P substituting for Al at the Σ5 (310)[001] symmetric tilt grain boundary in L12 Al$_{3}$Sc, 0.95 at/nm² of solute | RPBE (remark: not checked against measurements) | segregation energy relative to the equivalent site in bulk Al$_{3}$Sc (negative if bound), most stable site: -1.01 eV